Computed values

tetragonal YScRh2Te2 (I-42d) | PBEsol's bands and phonons, by Fröhlich's formula | Fröhlich α (greater of the electron and hole values): 0.20